Computed values

## ordered AuBr0.5I0.5 [#101], isolated sheet, thickness of 4 layers
LDA results
calculated lowest direct band-gap energy E_dir: 0.478 eV